CrVO4-type TiPO4, for T = 300 K by r2SCAN+U → cubic anharmonicity of the forces at classical thermal amplitudes as a percentage of the harmonic term 13, percentage of the inverse lifetime of heat-carrying phonons due to four-phonon collisions 4, Wigner coherence term as a percentage of total κL 2
BaCaSi (No. 62), for T = 300 K by r²SCAN → cubic anharmonicity of the forces at classical thermal amplitudes as a percentage of the harmonic term 19, percentage of the inverse lifetime of heat-carrying phonons due to four-phonon collisions 9, Wigner coherence term as a percentage of total κL 5
Co2Al5 (No. 194), for T = 600 K by r²SCAN → cubic anharmonicity of the forces at classical thermal amplitudes as a percentage of the harmonic term 19, percentage of the inverse lifetime of heat-carrying phonons due to four-phonon collisions 7, Wigner coherence term as a percentage of total κL 15
BaLaCuSe3 (Pnma), at 300 K by r2SCAN+rVV10 → cubic anharmonicity of the forces at classical thermal amplitudes as a percentage of the harmonic term 21, percentage of the inverse lifetime of heat-carrying phonons due to four-phonon collisions 8, Wigner coherence term as a percentage of total κL 12